Simulation summary

## amorphous 4:2:3 indium-gallium-zinc oxide, In atom (neighbours O at 2.17, 2.18, 2.21, 2.21, 2.29 and 2.30 Å; nearest metal Zn at 3.02 Å; 7.31 Å from the defect) at an O vacancy holding one H (charge 0; as H on metal; the missing O was bonded to 3 In; nearest metals In at 2.1 Å, In at 2.2 Å, In at 2.3 Å, Ga at 3.0 Å and Zn at 3.4 Å)
HSE06 on r²SCAN geometries results
remark: not checked against measurements; a learned potential made the glass; it may ionize in a larger cell; this method's Ga and In couplings were 30 to 70% too small in two measured radicals; the isotropic part lacks core polarization; this form is never the stable one in HSE06
¹¹⁵In isotropic hyperfine coupling constant: 88.0 MHz
principal ¹¹⁵In hyperfine coupling constant of least magnitude: 87.0 MHz
principal ¹¹⁵In hyperfine coupling constant of intermediate magnitude: 87.0 MHz
principal ¹¹⁵In hyperfine coupling constant of greatest magnitude: 90.0 MHz

## clean silicon (001) 2×1 surface with SB steps of the rebonded type, reaction NH3(g) → NH2* + H* (dissociative adsorption) at the two atoms of the upper terrace's last dimer (bare Si and bare Si), surface cell area 4.73 nm²
r²SCAN+rVV10 results
remark: this method missed its lab check on barriers; the steps were kept buckled, though a level form with spins is lower in some methods
Ea (relative to the adsorbed state): 1.09 eV
transition-state energy relative to the separated reactants: -0.51 eV
energy barrier of the reverse step: 1.71 eV

## monoclinic HfO2 in P21/c, Ti on Hf's site next to interstitial O, charge +1, spin 1/2, about C1 symmetry, nucleus: O with 2 Hf at 2.05 to 2.07 Å and 1 Ti at 2.08 Å, 3.19 Å from the atom with the most spin
DFT-HSE06 results
remark: the sign means little, as η is near 1
e²qQ/h for ¹⁷O: 1.93 MHz
EFG asymmetry (Vxx − Vyy)/Vzz: 0.93

## (V_O + H) complex near the SiO2/Si0.75Ge0.25(001) interface with Si0.75Ge0.25 coherently strained to Si, 5.6 angstroms inside the SiO2 (amorphous) from interface 1
DFT-HSE06 results
remark: one site in one model; not checked against measurements
energy released on binding a free H atom, with the defect in charge state 0 both before and after: 1.72 eV
binding energy (BE) relative to gas-phase atomic H (EF − E_VBM = 0 in Si0.75Ge0.25, positive means bound): 2.19 eV
energy gain on capture of a neutral H atom from vacuum (Fermi level at the centre of the Si0.75Ge0.25 gap, positive if exothermic): 1.74 eV
H binding energy Eb (free-atom reference, positive if bound, EF at the Si0.75Ge0.25 CBM): 1.72 eV

## the reaction cyclo[CH2CH2CH2CH2CH]* → cyclo[CH2CH2CH2CHCH]* + H* on Rh(100)
rev-vdW-DF2 results
TS C···H distance (bond cleavage): 1.50 angstrom
imaginary frequency of the transition state (magnitude, rigid slab): 772 cm⁻¹
q_Bader(ads) at the TS: -0.04 e
ZPE correction to the forward barrier: -0.11 eV

## Si2N2O in Cmc21, interstitial H complexed with an Al-for-Si substitution, lowest-energy configuration for each charge state
HSEsol results
remark: not checked against measurements
relaxation volume in charge state +1 with the Fermi level at the valence band maximum: 1.8 Å^3
charge-state +1 relaxation volume, Fermi level pinned to the conduction band edge: 11.2 Å^3

## tungsten silicide WSi2 in I4/mmm, interstitial H, energetically preferred site, H with 2 Si and 2 W neighbors, referenced to H2 gas
r²SCAN+rVV10 on rescaled r²SCAN geometries results
remark: not checked against measurements
solution energy without ZPE correction: 1.43 eV
heat of solution with the ZPE correction calculated in r2SCAN: 1.51 eV

## amorphous phase of TiSi2O6, one triplet O2 molecule, site of lowest insertion energy in one supercell, nearest atom of the unperturbed glass 3.09 Å from its center, tightest contact O–O 3.04 Å, thermal motion neglected
r²SCAN+rVV10 results
remark: a learned potential made the glass; the search can miss sites where the gas takes an electron or reacts
net Bader charge on the molecule: -0.02 e
spin population on the molecule normalised to that of the free molecule: 0.99
intramolecular bond distance: 1.225 angstrom
max. atomic displ. (host atoms): 0.02 angstrom
energy cost of deforming the glass: 0.00 eV

## Ag(111) (clean surface), ordered monolayer of the carboxylic acid C8H8O2 (R-COOH → RCOO* + ½ H2, R = benzyl), grafting density 3.47 molecules/nm², 1 per simulation cell
rev-vdW-DF2 results
number of adsorbate–surface bonds averaged over the molecules: 3 per molecule
mean bonding distance between oxygen in the molecule and silver in the surface: 2.37 angstrom

## Σ27 (115)[1-10] symmetric tilt grain boundary in bcc Ta
PBEsol + SOC + Landauer transport results
remark: the same calculation in r2SCAN missed its lab check; may depend on the cell's size
resistance-area product: 1.04 fΩ m²
mean electron reflection probability: 65.1 %
G/A (Landauer): 0.6280 ×10¹⁵ S/m²

## adsorbate-free Ti (0001) facet, surface Ti atom (bonded to 9 Ti, and to O of the adsorbate; level with the adsorbate-free surface's top heavy atom; one of 6 alike) beside reacted RuO4 (split into ORu (on Ti) and 3 × O (on Ti)), θ = 0.84 nm⁻²
r²SCAN ΔSCF on r²SCAN+rVV10 geometries results
remark: its lab check passed, but had no case like this; other products may be lower
Ti 2p3/2 core-level binding energy (CLBE, Fermi-level reference, aligned to one measured peak): 453.88 eV
Ti 2p3/2 binding energy shift relative to the substrate peak: 0.15 eV
initial-state contribution to the Ti 2p3/2 core-level shift relative to the substrate peak: 0.23 eV
relaxation contribution to the Ti 2p3/2 chemical shift with respect to the substrate peak: -0.08 eV

## dissociation of adsorbed CH2CHCH2 into adsorbed CH2CHCH and adsorbed H on Ni-terminated δ-Ni2Si(100), axes ordered b < a < c, at a SiCl precoverage of 5.7 nm⁻², 1.05 nm² surface supercell
rev-vdW-DF2 results
remark: this method missed its lab check on clean surfaces' barriers; the layer rearranges into a higher form than its reference, and a lower one may exist
activation barrier relative to the adsorbed reactant: 1.38 eV
reverse activation barrier from the separately adsorbed products: 0.91 eV
transition-state energy relative to that on the clean surface, both referenced to the gas phase: 0.93 eV

## OH-terminated amorphous Al2O3 (7.2 OH nm⁻²), surface O atom (bonded to 3 Al, and to Hf of the adsorbate; 1.8 Å below the adsorbate-free surface's top heavy atom) beside intact adsorbed Hf(OEt)4, θ = 0.45 nm⁻²
r²SCAN ΔSCF on r²SCAN+rVV10 geometries results
remark: its lab check passed, but had no case like this; one small patch, and a learned potential made the glass; the surface is metastable, as it has a lower form; a bond of the surface opens
EB(O 1s) (adsorbate-free surface E_vac = 0, calibrated to one experimental line): 535.65 eV
O 1s binding energy shift relative to the substrate peak: -0.38 eV
initial-state contribution to the O 1s core-level shift relative to the substrate peak: -0.34 eV
relaxation contribution to the O 1s chemical shift with respect to the substrate peak: -0.04 eV

## aluminum nitride AlN, Ge-for-Al substitution complexed with a Ca-for-Al substitution, charge -1, spin 1/2, about C1 symmetry, nucleus: Al with 4 N at 1.81 to 1.92 Å, 3.28 Å from the atom with the most spin
r²SCAN on HSE06 geometries results
remark: this charge is never the stable one
²⁷Al CQ: -4.74 MHz
integrated spin magnetization in the atom's Voronoi volume: 0.011 electrons

## Ir(111) + 1/4 ML O (fcc hollows, 2×2), band of the C-H stretch of CH bonded to two C and Pt (3 modes per cell) at the reacting site after the step Pt(MeCp)Me3 → C9H15Pt* + H* (Pt(MeCp)Me3 dissociates at a C-H bond of the ring's methyl), 1.0 nm² supercell
r²SCAN+rVV10 results
remark: such values missed their lab check in r2SCAN+rVV10; the product may have lower forms
ω_harm (lowest mode of the band): 3206 cm⁻¹
maximum harmonic wavenumber among the band's modes: 3230 cm⁻¹

## N_O with added H near the a-Al2O3/a-InGaZnO4 interface, 6.6 angstroms inside the InGaZnO4 (amorphous) from interface 2
DFT-r2SCAN results
remark: one site in one model; shallow levels aren't counted; the passivant doesn't stay bonded at the defect; includes a wider rearrangement of the stack; a more oxidized form may be more stable; its depth differs with its charge
equilibrium charge state for EF = E_VBM of a-InGaZnO4: 6 e
stable charge state at the CBM of amorphous InGaZnO4: 0.00 e